DFT results

Within r²SCAN, CuAl in C2/m is found to have a density of 5.69 g/cm³, a cohesive energy (E_coh) of 3.87 eV per atom and a total DOS at the Fermi energy of 0.294 per eV per atom. As measured, CuAl (η, C2/m) has a density of 5.31 g/cm³.
Cd2BeTe3 in Cmc2_1, #36 was studied in HSE06, where its calculated Eg equals 2.26 eV.